Calculated properties

| compound | space group | case | method | remark | result |
|---|---|---|---|---|---|
| Ti6TaNbSi8 | Cmmm, orthorhombic | - | DFT (PBE) | - | near-Fermi-level density of states (DOS, window half-width ≈ 0.4 eV) 0.603 states/eV per atom; enthalpy of mixing ΔH_mix from the Pmmm end members Ti3TaSi4 and Ti3NbSi4 -0.006 meV atom⁻¹ |
| SnPtSe4 | C2/m, monoclinic | freestanding sheet, layer count 2 | DFT-LDA | - | hole effective mass mh* harmonically averaged over directions 0.416 m_e |
| In5GaPSb5 | Cm, monoclinic | - | DFT (PBE) | - | unit-cell parameter a 15.11 Å; b 4.565 Å; c-axis lattice parameter 12.92 Å; density ρ 5.293 g cm⁻³; avg. NN distance rNN 2.720 Å; angle β between the conventional lattice vectors a and c 115.3 degrees |
| NiFe (11-20) surface | P-6m2, hexagonal | 8.6 Å slab | optB88-vdW | doubtful | near-Fermi-level density of states (DOS, window half-width ≈ 0.2 eV) 0.942 states/eV per atom; spin polarization P close to the Fermi level -68.04 % |
| TaNb3N4 | Pmm2 | neutral Nb-on-Ta antisite, 32-atom cell, from the pure elements | PET-OMat-S (machine-learned potential) | - | formation energy E_f 0.08 eV |
| VF2 | P42/mnm | (001) surface, 8.2 Å film | DFT (PBE) | - | surface energy per unit area 0.96 J/m2 |
| Cd8Zn4Se5S3Te4 | P1, triclinic | - | r2SCAN meta-GGA | - | V/N 27.8 Å³ per atom |
| Mg4PBr5 (10-10) surface | P-62m, hexagonal | 20.4 Å slab | PBE+D3(BJ) | doubtful: it includes the strain energy of another functional's geometry | surface energy per unit area 0.21 J/m2 |